r2SCAN predicts that rhombohedral Fe₃Co₃Ni₂ (R3̄m) has an elastic shear modulus of 87 GPa and a modulus of elasticity of 228 GPa.